First-principles data

formula, space group, case, functional, result
LaAlGe, -, "slab model of the (110) surface, approximately 8 Å thick", r2SCAN meta-GGA, work function 3.59 eV
Pb2MgSeTe2(110) surface, I4mm, d_slab = 12.6 Å, DFT (PBEsol), computed band gap 0.53 eV